1. CuPtPS2 in Cmc21, No. 36: r2SCAN vibrational free energy (50 K) 46 meV/atom, vibrational free energy (100 K) 44 meV/atom, vibrational free energy (200 K) 31 meV/atom, vibrational free energy (298 K) 9 meV/atom, vibrational free energy (600 K) -98 meV/atom, vibrational free energy (1000 K) -299 meV/atom
2. CsP4N7 in Pnma: r2SCAN vibrational free energy (50 K) 108 meV/atom, vibrational free energy (100 K) 108 meV/atom, vibrational free energy (200 K) 102 meV/atom, vibrational free energy (298 K) 91 meV/atom, vibrational free energy (600 K) 31 meV/atom, vibrational free energy (1000 K) -99 meV/atom
3. La(SeO3)F in P-1: r2SCAN vibrational free energy (50 K) 55 meV/atom, vibrational free energy (100 K) 51 meV/atom, vibrational free energy (200 K) 35 meV/atom, vibrational free energy (298 K) 10 meV/atom, vibrational free energy (600 K) -103 meV/atom, vibrational free energy (1000 K) -309 meV/atom
4. alpha-sodium metavanadate: r2SCAN vibrational free energy (50 K) 69 meV/atom, vibrational free energy (100 K) 67 meV/atom, vibrational free energy (200 K) 56 meV/atom, vibrational free energy (298 K) 37 meV/atom, vibrational free energy (600 K) -57 meV/atom, vibrational free energy (1000 K) -236 meV/atom
5. HgCdS2 in P3m1, No. 156: r2SCAN+rVV10 vibrational free energy (50 K) 28 meV/atom, vibrational free energy (100 K) 20 meV/atom, vibrational free energy (200 K) -6 meV/atom, vibrational free energy (298 K) -43 meV/atom, vibrational free energy (600 K) -199 meV/atom, vibrational free energy (1000 K) -465 meV/atom
6. Ba4AgAuO6 in Cmcm, No. 63: r2SCAN vibrational free energy (50 K) 41 meV/atom, vibrational free energy (100 K) 37 meV/atom, vibrational free energy (200 K) 19 meV/atom, vibrational free energy (298 K) -8 meV/atom, vibrational free energy (600 K) -133 meV/atom, vibrational free energy (1000 K) -357 meV/atom
7. Mg2P2Se6 in R-3, No. 148: r2SCAN+rVV10 vibrational free energy (50 K) 38 meV/atom, vibrational free energy (100 K) 34 meV/atom, vibrational free energy (200 K) 15 meV/atom, vibrational free energy (298 K) -13 meV/atom, vibrational free energy (600 K) -141 meV/atom, vibrational free energy (1000 K) -369 meV/atom
8. AgIn4SbSe8 in R3m, No. 160: r2SCAN+rVV10 vibrational free energy (50 K) 21 meV/atom, vibrational free energy (100 K) 15 meV/atom, vibrational free energy (200 K) -12 meV/atom, vibrational free energy (298 K) -51 meV/atom, vibrational free energy (600 K) -213 meV/atom, vibrational free energy (1000 K) -488 meV/atom
9. MgRuSn4 in I4/mcm: r2SCAN vibrational free energy (50 K) 25 meV/atom, vibrational free energy (100 K) 21 meV/atom, vibrational free energy (200 K) -2 meV/atom, vibrational free energy (298 K) -35 meV/atom, vibrational free energy (600 K) -182 meV/atom, vibrational free energy (1000 K) -437 meV/atom
10. MgMnInO4 in P4122, No. 91: r2SCAN+U vibrational free energy (50 K) 66 meV/atom, vibrational free energy (100 K) 65 meV/atom, vibrational free energy (200 K) 58 meV/atom, vibrational free energy (298 K) 43 meV/atom, vibrational free energy (600 K) -38 meV/atom, vibrational free energy (1000 K) -202 meV/atom
11. YAgO2 in P63/mmc, No. 194: r2SCAN vibrational free energy (50 K) 51 meV/atom, vibrational free energy (100 K) 48 meV/atom, vibrational free energy (200 K) 32 meV/atom, vibrational free energy (298 K) 8 meV/atom, vibrational free energy (600 K) -103 meV/atom, vibrational free energy (1000 K) -308 meV/atom
12. Ba2NH (barium nitride hydride) in R-3m, No. 166: r2SCAN vibrational free energy (50 K) 44 meV/atom, vibrational free energy (100 K) 39 meV/atom, vibrational free energy (200 K) 18 meV/atom, vibrational free energy (298 K) -11 meV/atom, vibrational free energy (600 K) -142 meV/atom, vibrational free energy (1000 K) -373 meV/atom